{"formula": "hydroxylated m-HfO2(001) slab with 7.6 bridge-bonded OH per nm² of surface", "case": "surface O atom (bonded to 2 Hf; accepting an H bond from N; 0.8 Å below the adsorbate-free surface's top heavy atom) beside reacted Hf(NMe2)4 (turned into C8H25HfN4 (with H from the slab, on Hf and O)), coverage 0.95 per nm²", "xc": "r2SCAN+rVV10", "remark": "other products may be lower", "min. O-Hf bond distance [Å]": 1.98, "longest O–Hf bond [Å]": 2.02, "accepted H-bond length (H···acceptor, N donor) [Å]": 1.67}